zinc-blende InP (#216), interstitial Au, charge state +1, free-carrier scattering neglected by r²SCAN + T-matrix and Boltzmann transport (remark: this method missed its lab check on dopants that give free carriers; the defect's scattering is probably a little low) => n<sub>defect</sub> for a 10% reduction in κ<sub>L</sub> at 300 K 9e+17 cm⁻³, n<sub>defect</sub> for a 50% reduction in κ<sub>L</sub> at 300 K 1.6e+19 cm⁻³
monoclinic Ga<sub>2</sub>O<sub>3</sub>, interstitial Si, q = +4, without phonon-carrier scattering, orientational average by HSE06 (partly with r²SCAN force constants) + T-matrix and Boltzmann transport (remark: the same calculation in r2SCAN missed its lab check on dopants that give free carriers; the defect's scattering is probably a little low; rough, as a distortion around the defect is nearly unstable) => n<sub>defect</sub> for a 10% reduction in κ<sub>L</sub> at 300 K 5.7e+18 cm⁻³, n<sub>defect</sub> for a 50% reduction in κ<sub>L</sub> at 300 K 1.1e+20 cm⁻³
cubic diamond (C), substitutional Zn dopant, charge-neutral, N↑ − N↓ = 2 by HSE06 (partly with r²SCAN force constants) + T-matrix and Boltzmann transport (remark: the same calculation in r2SCAN missed its lab check; leaves out scattering by the defect's spin or reorientation; rough, as its spin state depends on the k-points) => n<sub>defect</sub> for a 10% reduction in κ<sub>L</sub> at 300 K 5.3e+17 cm⁻³, n<sub>defect</sub> for a 50% reduction in κ<sub>L</sub> at 300 K 8.7e+18 cm⁻³
wurtzite ZnO, Mn at the Zn position, defects with charge +1 and 4 unpaired electrons, no phonon scattering by free carriers, mean over crystal directions by r²SCAN + T-matrix and Boltzmann transport (remark: this method missed its lab check on dopants that give free carriers; the defect's scattering is probably a little low; leaves out scattering by the defect's spin or reorientation) => n<sub>defect</sub> for a 10% reduction in κ<sub>L</sub> at 300 K 2.9e+19 cm⁻³, n<sub>defect</sub> for a 50% reduction in κ<sub>L</sub> at 300 K 4.2e+20 cm⁻³
alpha-Al<sub>2</sub>O<sub>3</sub> (#167), interstitial Mn, defects with charge +3 and 2 unpaired electrons, no phonon scattering by free carriers, mean over crystal directions by PBEsol (partly with r²SCAN force constants) + T-matrix and Boltzmann transport (remark: the same calculation in r2SCAN missed its lab check on dopants that give free carriers; the defect's scattering is probably a little low; leaves out scattering by the defect's spin or reorientation) => n<sub>defect</sub> for a 10% reduction in κ<sub>L</sub> at 300 K 2.5e+19 cm⁻³, n<sub>defect</sub> for a 50% reduction in κ<sub>L</sub> at 300 K 3.9e+20 cm⁻³
beta-Si3N4 (P63/m), interstitial Fe, charge +2, 4 unpaired electrons, no free-carrier scattering, averaged over directions by r²SCAN + T-matrix and Boltzmann transport (remark: this method missed its lab check on dopants that give free carriers; the defect's scattering is probably a little low; leaves out scattering by the defect's spin or reorientation; this method makes the pure crystal's conductivity far too high; a defect's relative effect may be much too large; rough, as an atom is too loosely held to be harmonic) => n<sub>defect</sub> for a 10% reduction in κ<sub>L</sub> at 300 K 1.5e+19 cm⁻³, n<sub>defect</sub> for a 50% reduction in κ<sub>L</sub> at 300 K 2.2e+20 cm⁻³
rutile SnO<sub>2</sub>, Ga at the Sn position, q = +1, without phonon-carrier scattering, orientational average by PBEsol (partly with r²SCAN force constants) + T-matrix and Boltzmann transport (remark: the same calculation in r2SCAN missed its lab check on dopants that give free carriers; the defect's scattering is probably a little low) => n<sub>defect</sub> for a 10% reduction in κ<sub>L</sub> at 300 K 1.8e+19 cm⁻³, n<sub>defect</sub> for a 50% reduction in κ<sub>L</sub> at 300 K 2.6e+20 cm⁻³
B3 AlP, Fe at the Al position, charge-neutral, N↑ − N↓ = 5 by r²SCAN + T-matrix and Boltzmann transport (remark: this method missed its lab check; leaves out scattering by the defect's spin or reorientation) => n<sub>defect</sub> for a 10% reduction in κ<sub>L</sub> at 300 K 1.3e+19 cm⁻³, n<sub>defect</sub> for a 50% reduction in κ<sub>L</sub> at 300 K 1.8e+20 cm⁻³
4H-SiC (P63mc), interstitial F, 4H polytype, charge +1, no free-carrier scattering, averaged over directions by r²SCAN + T-matrix and Boltzmann transport (remark: this method missed its lab check on dopants that give free carriers; the defect's scattering is probably a little low; rough, as an atom is too loosely held to be harmonic) => n<sub>defect</sub> for a 10% reduction in κ<sub>L</sub> at 300 K 8.9e+18 cm⁻³, n<sub>defect</sub> for a 50% reduction in κ<sub>L</sub> at 300 K 1.6e+20 cm⁻³